crystal  system  theory  remark  ¹¹⁵In quadrupolar coupling constant C_Q [MHz]  quadrupole asymmetry parameter η
underdense amorphous InGaZnO₄ of density 5.24 g/cm³  In atom (bonded to 5 O and 1 H; to 5 O without the defect; 1.96 Å from the defect) at interstitial H (charge -1; as H on metal; nearest metals Zn at 1.6 Å, In at 2.0 Å, Ga at 2.9 Å, Ga at 3.1 Å and In at 3.3 Å)  r2SCAN  such values missed their lab check, which had only other elements; a learned potential made the glass; usually not the lowest form at this charge  -84  0.54